Calculated properties

With r2SCAN+rVV10, we obtain for HfLiNi in I4mm, No. 107 a resistivity times mean free path, ρλ (in the basal plane) of 14.73 10⁻¹⁶ Ω m² and a resistivity times mean free path, ρλ (along c) of 19.29 10⁻¹⁶ Ω m².
Calculations on La<sub>2</sub>SbTe in R-3m, No. 166 with SG4 yield a resistivity times mean free path, ρλ (in the basal plane) of 21.35 10⁻¹⁶ Ω m² and a resistivity times mean free path, ρλ (along c) of 20.06 10⁻¹⁶ Ω m².
Calculations on SrCuSi in P-6m2, No. 187 with WC yield a resistivity times mean free path, ρλ (in the basal plane) of 10.41 10⁻¹⁶ Ω m² and a resistivity times mean free path, ρλ (along c) of 37.47 10⁻¹⁶ Ω m².
Calculations on ZrNb<sub>2</sub>Mo in P4/mmm, No. 123 with r2SCAN meta-GGA yield a resistivity times mean free path, ρλ (in the basal plane) of 6.287 10⁻¹⁶ Ω m² and a resistivity times mean free path, ρλ (along c) of 9.575 10⁻¹⁶ Ω m².
Calculations on Ta<sub>2</sub>V<sub>3</sub>Ni in R-3m, No. 166 with DFT (PBEsol) yield a resistivity times mean free path, ρλ (in the basal plane) of 9.994 10⁻¹⁶ Ω m², a resistivity times mean free path, ρλ (along c) of 10.58 10⁻¹⁶ Ω m², a Poisson's ratio (Hill average) of 0.318, a longitudinal speed of sound in a polycrystal of 5.498 km/s, a transverse speed of sound in a polycrystal of 2.842 km/s and an elastic Debye temperature of 392.2 K.
Calculations on TiCo<sub>2</sub>Al<sub>3</sub> in P4/mmm, No. 123 with DFT (PBEsol) yield a resistivity times mean free path, ρλ (in the basal plane) of 13.87 10⁻¹⁶ Ω m², a resistivity times mean free path, ρλ (along c) of 15.82 10⁻¹⁶ Ω m², a Poisson's ratio (Hill average) of 0.239, a longitudinal speed of sound in a polycrystal of 7.391 km/s, a transverse speed of sound in a polycrystal of 4.330 km/s and an elastic Debye temperature of 612.2 K.
Calculations on Mo<sub>2</sub>C in R-3m, No. 166 with DFT (PBEsol) yield a resistivity times mean free path, ρλ (in the basal plane) of 7.009 10⁻¹⁶ Ω m² and a resistivity times mean free path, ρλ (along c) of 10.43 10⁻¹⁶ Ω m².
With DFT (PBEsol), we obtain for Ni<sub>3</sub>In<sub>2</sub>Sb in P6/mmm, No. 191 a resistivity times mean free path, ρλ (in the basal plane) of 12.62 10⁻¹⁶ Ω m², a resistivity times mean free path, ρλ (along c) of 7.591 10⁻¹⁶ Ω m², a Poisson's ratio (Hill average) of 0.328, a longitudinal speed of sound in a polycrystal of 4.638 km/s, a transverse speed of sound in a polycrystal of 2.349 km/s and an elastic Debye temperature of 306.3 K.
With r2SCAN meta-GGA, we obtain for Ni<sub>3</sub>In in I4/mmm, No. 139 a resistivity times mean free path, ρλ (in the basal plane) of 11.68 10⁻¹⁶ Ω m² and a resistivity times mean free path, ρλ (along c) of 7.019 10⁻¹⁶ Ω m².
Calculations on TiCu<sub>2</sub>Ga in P4/mmm, No. 123 with r2SCAN meta-GGA yield a resistivity times mean free path, ρλ (in the basal plane) of 11.14 10⁻¹⁶ Ω m² and a resistivity times mean free path, ρλ (along c) of 5.040 10⁻¹⁶ Ω m².
Calculations on Ti<sub>2</sub>NbNi in P4/mmm, No. 123 with DFT (PBEsol) yield a resistivity times mean free path, ρλ (in the basal plane) of 6.571 10⁻¹⁶ Ω m² and a resistivity times mean free path, ρλ (along c) of 13.39 10⁻¹⁶ Ω m².
With DFT (PBEsol), we obtain for TiRu2Al3 in P4/mmm a resistivity times mean free path, ρλ (in the basal plane) of 8.465 10⁻¹⁶ Ω m², a resistivity times mean free path, ρλ (along c) of 18.71 10⁻¹⁶ Ω m², a Poisson's ratio (Hill average) of 0.274, a longitudinal speed of sound in a polycrystal of 6.633 km/s, a transverse speed of sound in a polycrystal of 3.704 km/s and an elastic Debye temperature of 507.7 K.
With DFT (PBEsol), we obtain for Si3C in P3m1 (at 5 GPa) a resistivity times mean free path, ρλ (in the basal plane) of 11.99 10⁻¹⁶ Ω m² and a resistivity times mean free path, ρλ (along c) of 18.95 10⁻¹⁶ Ω m².
Calculations on HfNbGe<sub>2</sub> in R-3m, No. 166 with r2SCAN meta-GGA yield a resistivity times mean free path, ρλ (in the basal plane) of 14.80 10⁻¹⁶ Ω m².
With r2SCAN meta-GGA, we obtain for BaIr in P6<sub>3</sub>/mmc, No. 194 (remark: doubtful) a resistivity times mean free path, ρλ (in the basal plane) of 80.94 10⁻¹⁶ Ω m².
With BEEF-vdW, we obtain for MoNiAl<sub>2</sub> in Fm-3m, No. 225 (+2% biaxial strain in the (001) plane) a resistivity times mean free path, ρλ (in the basal plane) of 7.257 10⁻¹⁶ Ω m², a resistivity times mean free path, ρλ (along c) of 7.365 10⁻¹⁶ Ω m² and a mean in-plane stress, positive in tension of 3.822 GPa.